Computed values

Task: estimate the GW (G0W0@r²SCAN) result for phenakite-type Be2GeO4 (start: r²SCAN).
Answer: calculated E_gap 7.58 eV

Task: estimate the r2SCAN meta-GGA result for the (11-28) surface of SrO (space group P63/mmc).
Answer: adsorption energy of intact CH4 (r²SCAN) -0.20 eV

Q: What does r²SCAN+rVV10 give for tetragonal ordered Ge0.25Si0.75C (space group No. 121)?
A: The formation energy is -0.16 eV/atom.

Task: estimate the r²SCAN+rVV10 result for cubic Pb3BiTe4 (space group No. 221).
Answer: shear modulus μ 16 GPa and Young's modulus of elasticity 43 GPa

Q: What does DFT-LDA give for O3-NaTiO2?
A: The crystal density is 4.30 g cm⁻³, the signed distance to the hull of all other phases (positive above) is -11 meV atom⁻¹ and the density of states at the Fermi energy is 0.43 per eV per atom.

Task: estimate the r²SCAN+rVV10 result for the (1 0 3) surface of tetragonal ordered AlSb0.75As0.25 (space group No. 121) (remark: may be polar).
Answer: surface energy per unit area 0.97 J/m^2

Q: What does r2SCAN meta-GGA give for the (1 0 0) surface of orthorhombic YRh3O6 (space group No. 19)?
A: The surface energy per unit area is 1.53 J/m^2.

Task: estimate the r2SCAN meta-GGA result for orthorhombic NaCuSnTe2 (space group No. 62).
Answer: magnetic moment 0.00 μB per atom

Q: What does r²SCAN+U give for BaCu2O4 (space group Fmmm)?
A: The magnetic moment is 0.00 μB per atom.

Q: What does r²SCAN+U give for NiFeAs4O8 (space group P-4b2)?
A: The K_0 is 67 GPa.

Task: estimate the r2SCAN meta-GGA result for monoclinic Rb3GdSc2O6 (space group No. 12).
Answer: formation energy -2.89 eV/atom

Q: What does r2SCAN meta-GGA give for tetragonal NiPt3 (space group No. 123)?
A: The magnetic moment is 0.51 μB per atom.

Task: estimate the r²SCAN+rVV10 result for rhombohedral Li4HgSn3F18 (space group No. 148).
Answer: formation energy -2.82 eV/atom

Task: estimate the r²SCAN+rVV10 result for the (11-23) surface of hexagonal KBaPdTaO6 (space group No. 186) (remark: may be polar).
Answer: surface energy per unit area 1.55 J/m^2

Q: What does r2SCAN meta-GGA give for Mg5InSb4 (space group Cm)?
A: The crystal density is 4.44 g cm⁻³, the E_coh is 2.51 eV/atom and the density of states at the Fermi energy is 0.117 per eV per atom.

Q: What does GGA-PBEsol give for Hf4Ta2TlB8Bi (space group Imm2)?
A: The crystal density is 12.37 g cm⁻³, the signed distance to the hull of all other phases (positive above) is 86 meV atom⁻¹ and the density of states at the Fermi energy is 0.26 per eV per atom.

Task: estimate the r²SCAN+rVV10 result for the (11-1) surface of Bi2O2(SO3) (space group P1) (remark: a learned potential puts a cut that couldn't be used 0.10 J/m² lower; the crystal distorts in a learned potential).
Answer: electron affinity E_ea calculated with a semilocal XC functional 4.35 eV and depth of the valence band maximum below the vacuum level in semilocal DFT 6.79 eV

Task: estimate the r²SCAN+rVV10 result for orthorhombic K7BiTe2 (space group No. 71).
Answer: formation energy -0.91 eV/atom

Q: What does r2SCAN meta-GGA give for Cr4ReB3 (space group I4/mcm)?
A: The crystal density is 8.92 g cm⁻³, the signed distance to the hull of all other phases (positive above) is 108 meV atom⁻¹, the E_coh is 5.22 eV/atom and the density of states at the Fermi energy is 0.62 per eV per atom.

Task: estimate the r2SCAN meta-GGA result for orthorhombic Y2Pt5Ga4 (space group No. 58).
Answer: crystal density 11.71 g cm⁻³, signed distance to the hull of all other phases (positive above) 40 meV atom⁻¹, E_coh 5.35 eV/atom and density of states at the Fermi energy 0.31 per eV per atom

Q: What does r²SCAN+D4 give for hexagonal Bi2Te3 (space group No. 186)?
A: The magnetic moment is 0.00 μB per atom.

Task: estimate the RPA, on RPBE's structures result for the (0 1 0) surface of monoclinic RuIrTe4 (space group No. 14) (sites: 2).
Answer: RPA adsorption energy of CO -1.73 eV

Task: estimate the r2SCAN meta-GGA result for La2YB3O9 (space group C2/c).
Answer: magnetic moment 0.00 μB per atom

Task: estimate the HSE06 hybrid DFT result for orthorhombic K2CuVSe4 (space group No. 70).
Answer: calculated E_gap 1.45 eV